Calculated properties

Sc2ZrGa9 intermetallic [P4/mmm] | LDA | electronic DOS in a window of about ±0.4 eV centered on the Fermi energy: 0.391 states/eV per atom
tin titanium niobium sulfide SnTiNb2S8 [C2] | r²SCAN+D3(BJ) | electronic DOS in a window of about ±0.4 eV centered on the Fermi energy: 0.434 states/eV per atom
Mg4PdAg2 intermetallic [R-3m], Hg substituting for Ag, substitution level 1/8 | AM05 | electronic DOS in a window of about ±0.4 eV centered on the Fermi energy: 0.323 states/eV per atom
magnesium zirconium carbide MgZr3C2 [P6_3/mmc] | HSEsol | electronic DOS in a window of about ±0.4 eV centered on the Fermi energy: 0.411 states/eV per atom
Ag3Al5 intermetallic [P3m1], Zn substituting for Ag (site 2 of 6), Zn doping level: 5.56% | r²SCAN | electronic DOS in a window of about ±0.4 eV centered on the Fermi energy: 0.335 states/eV per atom
Hf5C3Sn2 [C2/m], neutral Hf vacancy (site 3 of 3), 30-atom cell | HISS | electronic DOS in a window of about ±0.4 eV centered on the Fermi energy: 0.240 states/eV per atom
francium copper fluoride Fr2CuF6 [Fm-3m], neutral F self-interstitial, supercell of 36 atoms | r²SCAN+rVV10 (remark: doubtful: the cells may differ in a second way, such as a distortion that only some of them made, so their differences needn't come from the stated change) | electronic DOS in a window of about ±0.4 eV centered on the Fermi energy: 0.311 states/eV per atom
niobium boride Nb3B4 [C2/m], Se substituting for B (9-fold site), substitution level 1/20 | r²SCAN | electronic DOS in a window of about ±0.4 eV centered on the Fermi energy: 0.327 states/eV per atom
lanthanum palladium germanide La2Pd5Ge2 [P4/mmm], neutral vacant La site (12-fold site), supercell of 36 atoms | HSE06 | electronic DOS in a window of about ±0.4 eV centered on the Fermi energy: 0.435 states/eV per atom
NbMoSe2Te2 [P-6m2] | LDA | electronic DOS in a window of about ±0.4 eV centered on the Fermi energy: 0.616 states/eV per atom
LaPdAl11 intermetallic [P-1], neutral vacant Al site (next to 9 Al, 2 La and 1 Pd), supercell of 26 atoms | OFR2 | electronic DOS in a window of about ±0.4 eV centered on the Fermi energy: 0.435 states/eV per atom
NbAu2 [P6/mmm], Pt substituting for Au, 8.33% Pt | HSE06 | electronic DOS in a window of about ±0.4 eV centered on the Fermi energy: 0.244 states/eV per atom